wurtzite GaN (P63mc), O on N's site next to a vacancy of Ga, charge -1, spin 1/2, about C1 symmetry, nucleus: Ga with 4 N at 1.92 to 1.95 Å, 1.93 Å from the atom with the most spin by HSE06 hybrid DFT (remark: the isotropic part lacks core polarization) → smallest-magnitude principal value of the ⁶⁹Ga hyperfine tensor -89.9 MHz, ⁶⁹Ga principal hyperfine coupling constant (second largest in magnitude) -98.4 MHz, ⁶⁹Ga A-tensor eigenvalue of largest magnitude -102 MHz
monoclinic Ga2O3, Mg atom occupying a Ga lattice site (MgGa), charge 0, spin 1/2, on the Ga site with 6 O at a mean 2.00 Å, about C1 symmetry, nucleus: Ga with 4 O at 1.81 to 1.86 Å, 3.29 Å from the atom with the most spin by HSE06 hybrid DFT (remark: the isotropic part lacks core polarization) → smallest-magnitude principal value of the ⁶⁹Ga hyperfine tensor -4.89 MHz, ⁶⁹Ga principal hyperfine coupling constant (second largest in magnitude) -6.23 MHz, ⁶⁹Ga A-tensor eigenvalue of largest magnitude -6.56 MHz